DFT results

We ran DD-r²SCAN on Mg at the Al position adjacent to Si at the Al position in 2H-aluminium nitride (lowest formation energy configuration for each q) (remark: not checked against measurements) and found that its transition level above valence band (+1/0) is 0.71 eV, its pressure coefficient of the transition level's height above the valence band (+1/0) is -5 meV/GPa and its pressure coefficient of the transition level's depth below the conduction band (+1/0) is 49 meV/GPa.

When GaEt3 adsorbed on Ru(0001), with a full layer of H in fcc hollows (undissociated, 0.99 molecules/nm²) is calculated with rev-vdW-DF2 (remark: not checked against measurements), the adsorption energy (negative if bound) is -0.72 eV.

Measurements on NbSi2 (P6222) find a work function of 4.34 eV. We ran rev-vdW-DF2 on the niobium disilicide (10-12) surface (P6_422) (outer planes as cut: Si/Si2/Si/NbSi at depths of 0.0/0.5/0.9/1.3 Å) (remark: not checked against measurements) and found that its work function is 5.05 eV.

When perovskite BaTiO3 ((110) film at -2% biaxial strain, space group Amm2, pseudocubic axes a ≤ b) is calculated with r²SCAN+rVV10 (remark: not checked against measurements; the cell is polar, so this may be a frozen ferroelectric's response), the ionic polarization from formal charges is 20.8 μC/cm².

When the gas-phase reaction MoOCl2 → MoOCl + Cl is calculated with a collision-limit estimate on ωB97M-V//PBE0-D3(BJ) with Lindemann falloff (remark: not checked against measurements), the log10 of an upper bound on the rate constant in s⁻¹ (300 °C, in 100 Pa of N2) is -25.4.

We ran LAK on r²SCAN+rVV10 geometries on Br-doped 2H-MoSe2 (P63/mmc) with 1.56% of Se sites substituted (5.0×10²⁰ cm⁻³) (bulk layered material, ordered neutral dopants, lattice constants fixed at pristine r2SCAN+rVV10 values, SOC neglected) (remark: not checked against measurements) and found that its shift on doping of the lowest level into which the conduction band edge splits is -0.086 eV, its spectral weight of the lowest level into which the conduction band edge splits is 55 %, its shift on doping of the second-lowest level into which the conduction band edge splits is -0.017 eV and its spectral weight of the second-lowest level into which the conduction band edge splits is 35 %.

We ran r²SCAN+rVV10//rev-vdW-DF2 on the reaction Mo(CH2CHCH2)Cp(CO)* → MoCp(CO)* + CH2CHCH2* on Mo(111) (remark: this method puts whole depositions too far uphill) and found that its reaction energy (each species adsorbed separately) is -0.23 eV.

When C at the Si position adjacent to P at the Si position in α-quartz silicon(IV) oxide (P3_221) (charge 0, spin 1/2, about C1 symmetry, nucleus: O with 1 C at 1.35 Å and 1 Si at 1.61 Å, 1.35 Å from the atom with the most spin) is calculated with r²SCAN on HSE06 geometries (remark: this charge is never the stable one; in a test radical the isotropic part was over 25% off the all-electron value), the isotropic ¹⁷O hyperfine coupling a is -60.1 MHz and the axial ¹⁷O hyperfine coupling b (A∥ = a + 2b) is -14.8 MHz.